{"compound": "KMgF3(100) on WS2(0001)", "method": "r²SCAN+rVV10", "work of separation [J/m²]": 0.355, "shortest distance across [Å]": 2.87, "interface dipole [eV]": 0.0568}
{"compound": "BeS(110) on MgAl2O4(110)", "method": "r²SCAN+rVV10 with HSE06 band edges", "valence offset (film less substrate) [eV]": 2.05, "conduction offset (film less substrate) [eV]": -1.14}
{"compound": "cubic ZrO2(111) on HgCdO2(100)", "method": "r²SCAN+rVV10", "work of separation [J/m²]": 1.54, "shortest distance across [Å]": 2.17, "interface dipole [eV]": 0.758}
{"compound": "CsCl-type MgPd", "method": "r2SCAN", "density [g/cm³]": 6.91, "energy above competing phases [meV/atom]": -78, "cohesive energy [eV/atom]": 3.62, "states at Fermi level [per eV per atom]": 0.40}